r2SCAN+rVV10 predicts that the reaction Hf(MeCp)2Me(OMe) → Hf(MeCp)2(OMe)* + Me* (Hf(MeCp)2Me(OMe) = methoxo(methyl)bis(methylcyclopentadienyl)hafnium) at a full inhibitor layer of acetic acid (bound by AcOH → C2H3O2* + ½ H2; 6.7 per nm²), less one molecule per cell, on bare Cu(111) surface (1.48 nm² cell) (remark: an unconfirmed saddle; the inhibitors move aside, over an unknown barrier) has an atoms-in-molecules (AIM) charge of the reacting Cu atom at the transition state of 0.17 e, an atoms-in-molecules (AIM) charge of the reacting Hf atom at the transition state of 2.13 e and an atoms-in-molecules (AIM) charge of the reacting C atom at the transition state of -0.36 e.